{"compound": "Co", "space_group": "Fm-3m", "system": "Cu-O pair (Cu on Co's site and interstitial O), 108-site supercell, 3.95 Å apart, sharing 1 host neighbour, O beside 6 Co", "method": "DFT (r2SCAN)", "μ(Cu) [μB]": 0.03, "μ(O) [μB]": 0.18}
{"compound": "Al", "space_group": "Fm-3m, cubic", "system": "vacancy-assisted copper migration, substitutional on the Al site, paired with V_Al", "method": "DFT (r2SCAN)", "Cu magnetic moment in the lowest-energy configuration [μB]": 0, "defect-induced volume change upon relaxation, lowest-energy state [Å3]": -9.7, "shortest Cu–Al interatomic distance in the most stable configuration [Å]": 2.71}